Simulation summary

* K4ZnO2(O2) (C2/m, #12): r2SCAN theoretical density 2.75 g/cm³, decomposition energy (negative if stable) 45 meV atom⁻¹, cohesive energy of the solid 3.11 eV atom⁻¹
* Pb2(BO3)I (P321, #150): r2SCAN+rVV10 theoretical density 6.41 g/cm³, decomposition energy (negative if stable) -10 meV atom⁻¹, cohesive energy of the solid 4.94 eV atom⁻¹
* Ba2LaInO5 (Pna21): r2SCAN theoretical density 6.30 g/cm³, cohesive energy of the solid 5.51 eV atom⁻¹
* Na2Li4S3 (I4/mmm): vdW-DF3-opt2 theoretical density 1.90 g/cm³, decomposition energy (negative if stable) 2 meV atom⁻¹
* LaCd (Pmma, #51): r2SCAN theoretical density 6.96 g/cm³, decomposition energy (negative if stable) -32 meV atom⁻¹, total density of states (TDOS) at EF 0.99 per eV per atom
* TaWO5(ClO2) (P-1): r2SCAN+rVV10 theoretical density 6.17 g/cm³, decomposition energy (negative if stable) 114 meV atom⁻¹, cohesive energy of the solid 5.75 eV atom⁻¹
* SrNi2As2 (I4/mmm, #139): r2SCAN theoretical density 6.46 g/cm³, decomposition energy (negative if stable) -10 meV atom⁻¹, cohesive energy of the solid 4.10 eV atom⁻¹, total density of states (TDOS) at EF 0.63 per eV per atom
* LaPb2Sn2 (C2/m, #12): r2SCAN+rVV10 theoretical density 9.13 g/cm³, decomposition energy (negative if stable) 118 meV atom⁻¹, cohesive energy of the solid 3.83 eV atom⁻¹, total density of states (TDOS) at EF 0.62 per eV per atom
* PbAcSnF7 (R3m, #160): r2SCAN+rVV10 theoretical density 7.40 g/cm³, decomposition energy (negative if stable) 52 meV atom⁻¹, cohesive energy of the solid 4.98 eV atom⁻¹
* Pb6MoO6(BO3)2 (Cmcm, #63): r2SCAN+rVV10 theoretical density 7.63 g/cm³, decomposition energy (negative if stable) -8 meV atom⁻¹, cohesive energy of the solid 5.24 eV atom⁻¹ [experimental value: Pb6MoO6(BO3)2 (phase not stated): density 7.546 g/cm³ (X-ray density, X-ray structure determination)]
* LaIrGe (I4_1md, #109): r2SCAN theoretical density 9.80 g/cm³, decomposition energy (negative if stable) 6 meV atom⁻¹, total density of states (TDOS) at EF 0.39 per eV per atom
* Rh3PbBi2 (P6/mmm, #191): r2SCAN theoretical density 12.05 g/cm³, decomposition energy (negative if stable) 143 meV atom⁻¹, cohesive energy of the solid 4.00 eV atom⁻¹, total density of states (TDOS) at EF 0.76 per eV per atom